DFT results

| Formula | Space group | Case | Method | Remark | Result |
|---|---|---|---|---|---|
| near-interfacial Ag_i defect in an a-HfO2/a-InGaZn4O7 stack | - | located 3.7 Å inside the amorphous InGaZn4O7 layer from interface 2, coordinated by 4 O at charge +5 and by 3 O + 3 Zn at charge +1 | HSE06 | one site in one model; the defect moves or rebonds away from this site; its depth differs with its charge | net spin moment (charge state +4) 1 μB; length of the Ag atom's shortest bond, to O (charge state +4) 2.116 Å; intrinsic atomic orbital (IAO) charge of the Ag atom (charge state +4) 1.04 e; largest Hirshfeld spin of one atom, on Ag (charge state +4) 0.44 μB |
| glassy SnO2 | - | reaction Sn-O + H2O → Sn-OH + H-O of one molecule with one Sn-O bond, arithmetic mean across 3 typical bonds | PBE0-D3(BJ) on r2SCAN+rVV10 geometries | the same calculation in r2SCAN+rVV10 missed its lab check on reaction energies; a learned potential made the glass; the search is unsure in glasses with a metal; many such bonds gave no path; at some sites the attacked bond doesn't fully break; at some sites it includes a lasting rearrangement of the glass | reaction energy (from the free gas and the empty glass, negative if favourable) 0.70 eV |
| (100) slab in vacuum with 6 cation layers cleaved from bulk α-PbO2-type GeO2 (space group Pbcn) | - | indexed in a 4.3 × 5.3 × 4.8 Å basis, double-sided H2O adsorption, 3 per side per 25 Å² cell | r2SCAN+rVV10 | not checked against measurements | surface stress along the cell's 4.77 Å edge (positive if tensile) -3.63 N/m; surface stress perpendicular to the cell's 4.77 Å edge (positive if tensile) -2.73 N/m; magnitude of the shear surface stress along the cell's 4.77 Å edge 0.18 N/m |
| Pca2₁ Hf0.5Zr0.5O2 with 12.5% Ti on the cation sites | - | film orientation (111), biaxial strain +2%, alloy model: one Hf14Zr14Ti4O64 SQS, domain state: single, tensor axes: 1 = long axis, 3 = P direction from the fluorite reference | r2SCAN+rVV10 | not checked against measurements | piezoelectric constant e33 -3.68 C/m²; piezoelectric constant e31 -6.40 C/m²; piezoelectric constant e32 -4.29 C/m²; piezoelectric constant e15 -0.98 C/m²; piezoelectric constant e24 0.59 C/m² |
| MgAl2O4 spinel | Fd-3m | cerium-for-magnesium substitution (Ce_Mg), μi = μi(pure element) for every species | HSE06 | a hybrid suits this metal reservoir poorly; not checked against measurements | formation energy with Fermi level in mid gap -0.10 eV; most stable charge with Fermi level in mid gap 1 e; formation energy with Fermi level at valence band top (charge +2) -6.30 eV; formation energy with Fermi level at valence band top (charge +1) -3.69 eV; formation energy with Fermi level at valence band top (charge 0) 3.27 eV |
| product complex of the gas-phase protolysis Ni(CH2CHCH2)Cp + HN(CH3)2 → Ni(N(CH3)2)Cp + CH3CHCH2 | - | 2S+1 = 1 | r2SCAN-D4//ωB97X-D3(BJ) | not checked against measurements | enthalpy at 298 K relative to the separated reactants 3.2 kJ/mol |
| B4 ZnO | - | palladium in an interstitial position (Pd_i), in the most stable geometry along its diffusion pathway | GGA-PBEsol | a rival form or path lies close; the supercell may bias an open shell's anisotropy; not checked against measurements | lowest principal value of the elastic dipole (positive if it expands the crystal) (charge +1, Fermi level at the valence band top) 16.5 eV; middle principal value of the elastic dipole (positive if it expands the crystal) (charge +1, Fermi level at the valence band top) 16.5 eV; highest principal value of the elastic dipole (positive if it expands the crystal) (charge +1, Fermi level at the valence band top) 19.8 eV |
| gas-phase ion-pair formation e⁻ + W(CO)5(PMe3) → W(CO)4(PMe3)⁻ + CO⁺ + e⁻ | - | - | ωB97M-V//ωB97X-D3(BJ) | not checked against measurements | thermochemical threshold energy at 0 K 14.63 eV |